Calculated properties

[r2SCAN+rVV10] C₈H₂₄Ge₄MnN₂S₁₀ (I4̄): formation energy from the elements = -0.28 eV/atom
[r2SCAN] Na4TlCe3S8 (R-3m): formation energy from the elements = -1.74 eV/atom
[r2SCAN] ZnAu₂Ca₂ (Immm): reflectivity (450 nm) = 61 %, reflectivity (550 nm) = 72 %, reflectivity (633 nm) = 77 %, reflectivity (650 nm) = 76 %
[r2SCAN] SnIn₂Au₃ (Immm): 5s-projected electron count per Sn site in the occupied bands = 1.7, centre of gravity of the occupied Sn 5s states with respect to the Fermi energy = -6.99 eV, 5p-projected electron count per Sn site in the occupied bands = 2.5, centre of gravity of the occupied Sn 5p states with respect to the Fermi energy = -3.49 eV